{"compound": "potassium hexafluoroarsenate (KAsF6)", "space_group": "R-3, no. 148", "system": "ε_[0001] = -3%, uniaxial", "method": "DFT (r2SCAN)", "average strain perpendicular to the loading direction [%]": 0.493}